First-principles data

With DFT-PBEsol, we obtain for trigonal ordered Hg0.5Zn0.5S (No. 156) (at 3 gigapascals) a lattice constant a of 3.883 Å, a lattice constant c of 6.522 Å, a density of 6.436 g/cm³, a mean distance to the nearest neighbour of 2.344 Å, a shortest distance from S to its first shell of neighbours of 2.282 Å and a longest distance from S to its first shell of neighbours of 2.493 Å.